First-principles data

Compound & Space group & System & Theory & Remark & Result \\
\hline
amorphous indium-zinc oxide (1:2 In:Zn) & - & O atom (bonded to 1 In and 3 Zn; 3.98 Å from the defect) at interstitial H (charge -1; as H on metal; nearest metals Zn at 1.7 Å, Zn at 1.8 Å, In at 2.9 Å, Zn at 3.0 Å and Zn at 3.2 Å) & HSE06 on r2SCAN geometries & such values missed their lab check; a learned potential made the glass; usually not the lowest form at this charge; the sign means little, as η is near 1 & ¹⁷O NMR quadrupolar coupling parameter C_Q -1.45 MHz \\
the reaction CH3CH(CH3)OH* → CH3CH(CH3)O* + H* on Si/Ti-terminated C54-TiSi2(131) (axes a < b < c) & - & - & rev-vdW-DF2 & - & transition-state O–H bond length for the bond being broken 1.31 angstrom; absolute value of the transition-state imaginary frequency, frozen slab 1282 cm⁻¹; net Bader charge of the adsorbate at the transition state -0.39 e; zero-point vibrational energy correction to the forward reaction barrier -0.19 eV \\
rearranged form of amorphous SiO2 with free OH, then modified (added HF: 0.7 per nm²) & - & recoil ejection of F from the surface, kick along the outward normal to the F atom, which has 1 F-Si bond to the surface and is outermost, 1.45 nm² cell at 0 K, one trajectory after a recoil of 8.694 eV & r2SCAN molecular dynamics & a learned potential made the glass & m(F) within the atomic spheres at t = 5.97 fs 0.00 Bohr magnetons; m(F) within the atomic spheres at t = 13.03 fs 0.00 Bohr magnetons; m(F) within the atomic spheres at t = 21.64 fs 0.33 Bohr magnetons; m(F) within the atomic spheres at t = 30.64 fs 0.51 Bohr magnetons; m(F) within the atomic spheres at t = 42.64 fs 0.57 Bohr magnetons; m(F) within the atomic spheres at t = 54.64 fs 0.55 Bohr magnetons \\
amorphous In-Ga-Zn oxide (In:Ga:Zn = 10:1:1) & - & In atom (neighbours O at 2.11, 2.18, 2.28, 2.31, 2.35, 2.43 and 2.58 Å; nearest metal In at 3.03 Å; 4.6 Å from the defect) at an O vacancy (charge +1; the missing O was bonded to 2 In and 1 Ga; nearest metals In at 1.8 Å, In at 2.2 Å, Ga at 2.8 Å, In at 3.2 Å and In at 3.5 Å) & HSE06 on r2SCAN geometries & not checked against measurements; a learned potential made the glass; it may ionize in a larger cell; this method's Ga and In couplings were 30 to 70% too small in two measured radicals; the isotropic part lacks core polarization; this form is never the stable one in HSE06 & ¹¹⁵In Fermi contact hyperfine coupling 65.4 MHz; principal ¹¹⁵In hyperfine coupling constant of least magnitude 64.8 MHz; intermediate-magnitude principal value of the ¹¹⁵In hyperfine tensor 65.2 MHz; strongest principal hyperfine coupling to the indium-115 nucleus 66.3 MHz \\
reaction MoCp(CO)2(NO)* → MoCp(CO)2* + NO* on Mo(110) precovered with 9.1 CO per nm² & - & 1.75 nm² cell & harmonic transition-state theory on rev-vdW-DF2 & this method missed its lab check on clean surfaces' barriers; an adsorbed state may be short-lived; the barrier may be too high, as the path starts above the reactants' lowest state; the saddle has no imaginary mode on a rigid slab; a lower path, on which other bonds change too, may exist; may be too fast, as any rise to the separated fragments isn't counted & log10(k_f/s⁻¹) at 200 °C -4.2; log10(k_f/s⁻¹) at 300 °C -1.1; log10(k_f/s⁻¹) at 400 °C 1.1 \\
amorphous multicomponent oxide with In, Ga and Zn cations in a mole ratio of 2:1:1 & - & O atom (bonded to 4 In; 3.56 Å from the defect) at an O vacancy holding one H (charge -1; as H on metal; the missing O was bonded to 1 In and 2 Ga; nearest metals Ga at 1.9 Å, Ga at 2.0 Å, In at 2.3 Å, In at 3.0 Å and Zn at 3.5 Å) & HSE06 on r2SCAN geometries & such values missed their lab check; a learned potential made the glass; it may ionize in a larger cell; metals trap two of the electrons, and in HSE06 such forms are almost never as stable as charge +1 & ¹⁷O NMR quadrupolar coupling parameter C_Q 1.52 MHz \\
HfO₂ on InGa₃Zn₂O₈ (both amorphous) & - & Hf atom (bonded to 5 O at 1.99 to 2.15 Å; 2.0 Å from the defect's centre; 0.6 Å into the amorphous HfO2 from the interface) at an O vacancy (charge 0; 2.0 Å into the amorphous HfO2 from the interface) in a stack & HSE06 & one small model of the interface; this charge may be bound only by the small cell & ground-state intrinsic atomic orbital charge q_IAO of Hf 1.19 e \\
amorphous SrTiO3 & - & reaction Sr-O + NH3 → Sr-NH2 + H-O of one molecule with one Sr-O bond, at one 2.5 Å bond picked as typical, with the attacked Sr bonded to 8 O, and the leaving O to 1 Ti and 4 Sr at angles of 87°, 95°, 104° and 105° to the bond & rev-vdW-DF2 on r2SCAN+rVV10 geometries & the same calculation in r2SCAN+rVV10 missed its lab check on reaction energies; a learned potential made the glass; other bonds change too; the search is unsure in glasses with a metal; the attacked bond doesn't fully break & reaction energy relative to the gas-phase molecule and the pristine glass (negative = exothermic) 1.21 eV \\
C & Fd-3m & Nb on C's site, charge 0, spin 1/2, about D2d symmetry, nucleus: C with 4 C at 1.54 to 1.56 Å, 2.95 Å from the atom with the most spin, mean of 8 alike & r2SCAN on HSE06 geometries & in a test radical the isotropic part was over 25% off the all-electron value & isotropic ¹³C hyperfine coupling constant 2.71 MHz; b(¹³C) (where A∥ = a + 2b) 0.66 MHz \\
amorphous indium-gallium oxide (2:1 In:Ga) & - & H atom (of a hydroxyl; nearest O at 0.990 and 1.84 Å; its O has Ga at 1.96 Å (which has 5 O), Ga at 2.28 Å (5 O), In at 2.28 Å (6 O)) at interstitial H (charge +1; as a hydroxyl; nearest metals Ga at 2.4 Å, In at 2.6 Å, Ga at 2.7 Å, In at 2.7 Å and Ga at 2.8 Å) & r2SCAN & such values missed their lab check, which had only other elements; a learned potential made the glass & C_Q(²H) 0.219 MHz; quadrupolar asymmetry parameter η_Q 0.07 \\
Hf₀.₅Zr₀.₅O₂ with the monoclinic P21/c structure and 6.25% cationic substitution by Sn & - & clamped to the polar phase's (111) plane at +2% biaxial strain, in its own lowest orientation, one quasi-random Hf15Zr15Sn2O64 cell & r2SCAN+rVV10 & - & unit-cell volume per cation site 33.55 Å³; average in-plane normal stress, (σ_1 + σ_2)/2, tension positive -2.0 GPa \\
TaN & P-6m2 & I migration by the interstitial mechanism, at rest I takes a site of N and pushes that atom out, in the fastest direction, within the (001) plane, under 1 bar of I2, as if the solution stayed dilute and no compound formed & PBEsol + harmonic transition-state theory on rescaled r2SCAN geometries and vibrations & not checked against measurements; the small cell strains the interstitial, raising its energy; the small cell strains the saddle, raising its energy; one saddle of the network is mostly a move of host atoms, with an assumed prefactor; a lower path may have been missed & log10 P (permeability in atoms/m/s, T = 100 °C) -263.7; log10 P (permeability in atoms/m/s, T = 400 °C) -138.6; log10 P (permeability in atoms/m/s, T = 800 °C) -80.6 \\
polar orthorhombic (Pca21) Hf0.5Zr0.5O2 with Ca on 6.25% of the cation sites and Ta on 12.5% of the cation sites & - & stress-free, one quasi-random Hf13Zr13Ta4Ca2O64 cell, uniform polarization reversal with oxygen crossing the cation planes, through Pbcm & r2SCAN & not checked against measurements & barrier height for polarization switching 154.9 meV per formula unit; energy difference between the reversed and initial states at fixed dopant positions 3.3 meV per formula unit; ½ΔP on switching, c-axis component 69.7 μC/cm2 \\
rutile SnO2 & P42/mnm & Sb on Sn's site next to a vacancy of Sn, charge -2, spin 1/2, about C1 symmetry, nucleus: Sn with 6 O at 2.06 to 2.07 Å, 3.56 Å from the atom with the most spin & r2SCAN on HSE06 geometries & not fully relaxed; the isotropic part lacks core polarization & isotropic component of the tin-119 hyperfine tensor 35.1 MHz; ¹¹⁹Sn dipolar hyperfine coupling T (A∥ = a_iso + 2T) -1.04 MHz \\
VN/Ga₀.₆₇Sc₀.₃₃N/VN stack in short circuit ((0001)-oriented wurtzite film, V-terminated (111) electrodes) & - & 8 cation planes thick, ordered alloy with zigzag chains of the rarer cation, rock-salt VN strained to fit the film, single domain & PBEsol on r2SCAN+rVV10 geometries & the same calculation in HSE06 missed its lab check; an interface reacted; rough, as the potential in the film isn't linear & n-type Schottky barrier with polarisation pointing away from the interface 0.94 eV; electron SBH at the interface on the head side of the polarization vector 0.96 eV; hole Schottky barrier height with polarization pointing away from the interface 2.05 eV; hole injection barrier at the electrode to which the polarization points 2.03 eV \\
SiH2I adsorbed on Si-terminated IrSi(011) (axes b < a < c) precovered with 7.6 Si per nm² & - & 1.57 nm² cell & optB88-vdW//rev-vdW-DF2 & the same calculation in rev-vdW-DF2 missed its lab check on clean surfaces & E_form (ref. SiH₄(g), HI(g), H₂(g)) -1.65 eV \\